Computed values

Compound  Space group  Case  Method  Remark  Result
KSb4F13  I-4  (110) slab, top layer a half layer of K, then F, from the bulk band edges  r2SCAN meta-GGA  -  EA 2.3 eV
β-Si3N4  -  V_Si-C_Si pair  PBE0  some electrons of C_Si–v_Si(-6) may be the host's own; C_Si–v_Si(-6) may not be converged; C_Si–v_Si can rearrange into a lower defect; v_Si(-4) may not be converged; v_Si can rearrange into a lower defect  binding energy of the complex (> 0 is attractive) for (C_Si–V_Si)^6- from C_Si^2- + V_Si^4- -1.19 eV